Crystal & Space group & Case & Method & Remark & Result \\
\hline
gas-phase reaction Sn(thd)2 → Sn(thd) + thd & - & thd: 2,2,6,6-tetramethyl-3,5-heptanedionato & ωB97M(2)//PBE0-D3(BJ) & not checked against measurements & ΔH_diss(298 K) of the bond 377.9 kJ mol⁻¹ \\
amorphous InGaZnO4 (cooled at 270 K/ps) & - & Zn atom (bonded to 4 O; 3.45 Å from the defect) at an O vacancy (charge 0; the missing O was bonded to 1 In, 1 Ga and 1 Zn; nearest metals Ga at 1.6 Å, In at 2.4 Å, Zn at 2.5 Å, Zn at 2.8 Å and In at 3.0 Å) & LAK on r2SCAN geometries & such values missed their lab check; a learned potential made the glass; it may ionize in a larger cell; the sign means little, as η is near 1 & C_Q (e²qQ/h) of ⁶⁷Zn 26.8 MHz \\
2H-phase WSe2 (P63/mmc) with 4.17% Re-for-W substitution (dopant concentration 6.7×10²⁰ cm⁻³) & - & bulk layered crystal, periodic array of neutral dopants, at the undoped r2SCAN+rVV10 lattice, site symmetry mm2, no spin-orbit coupling & r2SCAN on r2SCAN+rVV10 geometries & not checked against measurements; another form is close in energy, and other methods may prefer it; other states lie between the host-like edges & calculated doped-minus-undoped band gap difference using the host-like band edges 0.018 eV \\
Pd2Si & P-62m & - & r²SCAN & not checked against measurements & specific Sharvin conductance, (0001) plane 0.483 ×10¹⁵ S/m²; specific Sharvin conductance, (10-10) plane 0.359 ×10¹⁵ S/m²; specific Sharvin conductance, (11-20) plane 0.368 ×10¹⁵ S/m²; specific Sharvin conductance, (10-11) plane 0.445 ×10¹⁵ S/m²; orientation-averaged ballistic conductance per unit area 0.403 ×10¹⁵ S/m² \\
tetragonal Hf0.5Zr0.5O2 in P42/nmc with non-compensating O vacancies at 3.12% of the O sites & - & in-plane lattice fixed to the polar phase's (111) plane at -2% biaxial strain, most stable orientation of this phase, one Hf16Zr16O62 special quasirandom structure & r²SCAN & not checked against measurements; the tetragonal cell is distorted, and is tetragonal only on average & average ion-clamped dielectric constant ε_∞ 5.20 \\
surface step Ir(CH2CHCH2)3* + O* → Ir(CH2CHCH2)2(CH2CHCH)* + OH* on the (111) face of iridium & - & - & rev-vdW-DF2 & this method puts whole depositions too far uphill & ΔE_rxn (species adsorbed separately) -2.51 eV \\
gas-phase SiBr4 + AlH3 ligand-exchange product complex before dissociation into SiHBr3 and AlH2Br & - & S = 0 & ωB97X-D3(BJ) & - & Al-Br bond distance (bond that forms during the reaction) 2.29 Å; Al-Br MBO (bond formed on reaction) 1.05 \\
subsurface interstitial H under the Ni/Si-terminated NiSi(111) surface & - & axes b < a < c, the most weakly bound atom of an adsorbed layer of 10.4 H atoms/nm² (8 per cell), with the others left on the surface, most stable site 2.15 to 4.3 Å deep & rev-vdW-DF2 & - & frequency ν of the softest of the three localized H modes with the host held fixed 516 1/cm; H vibrational frequency (second highest of three modes, frozen lattice) 977 1/cm; H vib. freq. (fixed host, max. of 3 modes) 1077 1/cm \\
gas-phase reaction [MoO2Cl2]2 → 2 MoO2Cl2 & - & - & PBE0-D3(BJ) & not checked against measurements; the dimer is a loose pair & 298 K dissociation enthalpy 23.9 kJ mol⁻¹; reaction entropy at 298 K and 1 bar 167 J/(mol K) \\
clean (001) face of TiSi2 in the C54 structure & - & C atom (in C4H10Ga; bonded to 2 H, C and Ga, and to Ti of the surface) of reacted GaEt3 (split into C4H10Ga (on Si and Ti) and C2H5 (on Si and Ti)), coverage = 0.64/nm2 & r2SCAN+rVV10 & the thin slab distorts; the surface is metastable, as it has a lower form; other products may be lower & shortest C–H bond length 1.09 Å; maximum C–H bond length 1.11 Å; interatomic distance between bonded C atoms 1.53 Å; bond distance R(C–Ga) 2.02 Å; d(C–Ti_surf) 2.74 Å; perpendicular height above the outermost heavy atom of the adsorbate-free substrate 2.6 Å \\
[Cu(C5H7O2)(OH)(H2O)3] species in an aqueous medium & - & octahedral, doublet, ligand bound by 2 carbonyl O; ligand, in any protonation state: acetylacetonate & B3LYP-D4/C-PCM with 12 explicit outer waters & - & mean bond length from Cu to the ligand's carbonyl O 1.984 Å; average Cu–O(hydroxide) bond length 1.946 Å; d_avg(Cu–OH₂) 2.382 Å; hydrogen-bond number N_HB (donor: solute, acceptor: outer waters) 7; number of hydrogen bonds accepted from outer-sphere water molecules 6 \\
α-cristobalite SiO2(101) surface with 4.9 single silanol groups per nm² & - & O atom (in C3H11HfO6Ti; bonded to Ti and Hf; accepting an H bond from O) of the adsorbed product of the step Hf-O-H* + Ti(OMe)4 → Hf-O-Ti(OMe)3* + MeOH (earlier: HfCl4 binds at O-H and loses Cl as HCl, then H2O replaces the grafted group's Cl with OH, releasing HCl (three times)), coverage = 0.61/nm2 & r2SCAN+rVV10 & the product may have lower forms & bond distance R(O–Ti) 1.79 Å; bond distance R(O–Hf) 2.07 Å; H···A distance as acceptor A in O–H···A 1.74 Å; perpendicular height above the outermost heavy atom of the adsorbate-free substrate 1.3 Å \\
amorphous Al2O3 with 7.2×10¹⁴ OH/cm² & - & reaction butanal → C4H7O* + H* (as an enolate), slab cell with a surface area of 1.11 nm² & r2SCAN+rVV10 & this method missed its lab check on barriers; includes a surface proton's move; one patch of a glass that a learned potential made; the slab has a lower form & E_a from the adsorbed state 0.99 eV \\
fcc Cu Σ3(112)[1-10] symmetric tilt GB with Ni solute & - & 1.6 at/nm² of solute & r²SCAN & this method missed its lab check; the solute's site lies off the boundary plane & lowest segregation energy E_seg,min with respect to the most stable solute site in bulk Cu (negative if bound) -0.02 eV \\
monoclinic (P21/c) HfO2 with La on 3.12% of the cation sites, Sc on 3.12% of the cation sites and compensating vacancies on 1.56% of the O sites & - & stress-free, one quasi-random Hf30LaScO63 cell & r2SCAN+rVV10 & - & ε_r^S (static, mean) 17.7; lowest principal static κ at fixed strain 14.9; middle eigenvalue of the static dielectric tensor at fixed strain 18.6; maximum principal static dielectric constant, strain-clamped 19.6 \\
amorphous HfO2 with 6.7 OH per nm² & - & H2O adsorbed on a full inhibitor layer of acetic acid (bound by AcOH + OH* → C2H3O2* + H2O; 6.7 per nm²), 1.19 nm² cell & HSE06-D3(BJ)//r2SCAN+rVV10 & r2SCAN+rVV10 missed its lab check on layers' densities and losses; one patch of a glass that a learned potential made & molecular ΔE_ads (negative for binding) -0.59 eV \\
solid Zr(C16H34N2O2)2 (C16H34N2O2 has SMILES CN(CCN(C)CC([O-])C(C)(C)C)CC([O-])C(C)(C)C) & - & molecular crystal, sp. gr. P-1, Z_prim = 2, one ordered configuration of the disordered crystal & rev-vdW-DF2 & - & average Zr–O bond length 2.077 Å; average Zr–N bond length 2.645 Å; shortest H···H contact between neighboring molecules 2.10 Å; shortest C···H contact between neighbouring molecules 2.71 Å; shortest C···C contact between neighboring molecules 3.45 Å \\
H-terminated Si(100)-(2×1) (one H per dimer atom) & - & band of the Si-Si stretch of Si bonded to three C and Si (mixed with the motion of the slab's own bonds; one mode per cell) at the reacting site after the step Si-H* + SiMe3Cl → Si-SiMe3* + HCl, A_cell = 1.2 nm² & r2SCAN+rVV10 & the product may have lower forms; less sure, as it couples to atoms that were held & relative contribution of the named vibration to the band 59 % \\
porous carbon-doped oxide (SiCOH) with a methyl-to-silicon ratio of 2:3 (Si27C18O45H54 supercell) & - & one H2O molecule, deepest energy well in a single cell, centered 2.69 Å from the closest atom of the undisturbed matrix, with a closest contact of 1.99 Å between H and O & rev-vdW-DF2 on r2SCAN+rVV10 geometries & not checked against measurements; the glass is a bond-switching model & incorporation energy E_inc (free-gas reference, negative means bound) -0.39 eV \\
SiCl4 adsorbed on Si-terminated NiSi2(111) & - & - & detailed balance with unit sticking on rev-vdW-DF2 & this method missed its lab check on binding energies & log10(k_des/s⁻¹) at 200 °C 12.0; log10(k_des/s⁻¹) at 300 °C 12.6; log10(k_des/s⁻¹) at 400 °C 12.9 \\
the gas-phase reaction TeH(NEt2) → TeH + NEt2 & - & - & PBE0-D3(BJ) & - & r(Te-N), leaving ligand, reactant geometry 2.016 Å; total Mayer-Wiberg bond order to the leaving ligand 0.92; relaxed bond stiffness (inverse compliance) of the bond being cleaved 250 N/m; net Bader charge on the leaving group in the reactant -0.41 e; non-ZPE-corrected dissociation energy to fragments in their unrelaxed geometries 206 kJ mol⁻¹ \\
vapor-phase conversion of MoO2Cl2 and SiCl3 into MoO2Cl and SiCl4 by an abstraction mechanism & - & - & PW6B95-D3(BJ)//ωB97X-D3(BJ) & the same calculation in ωB97M-V missed its lab check on activation energies & enthalpy of the doublet transition state relative to the separated reactants at 298 K -11.0 kJ mol⁻¹ \\
adsorbate-free MgO(100) & - & etch step HCl(g) → Cl (on 1 Mg) + H (on 1 O) (HCl splitting its H-Cl bond, starting over Mg and O), 1.41 nm² slab model & r2SCAN+rVV10 & not checked against measurements & energy of the product state with respect to the non-interacting reactants -1.35 eV \\
gaseous tris(dimethylamido)aluminium (Al(NMe2)3) & - & Al atom (bonded to 3 N), gas phase, single molecule & PBEsol ΔSCF on r2SCAN+rVV10 geometries & its lab check passed, but lacked some of these elements; its calibration, in a metal, may not carry over & aluminum 2p3/2 ionisation energy referred to the vacuum level and calibrated against one measured line 78.56 eV \\